Calculated properties

Compound; System; Theory; Remark; ¹⁷O C_Q [MHz]
amorphous form of InGaZnO4; "O atom (bonded to 1 In and 3 Zn; 3.01 Å from the defect) at an O vacancy holding two H (charge +2; as one H on metal and a hydroxyl; the missing O was bonded to 3 In and 1 Ga; nearest metals In at 2.1 Å, In at 2.2 Å, Ga at 2.3 Å, In at 2.4 Å and Ga at 3.4 Å)"; HSE06 on r²SCAN geometries; "such values missed their lab check; a learned potential made the glass"; 1.16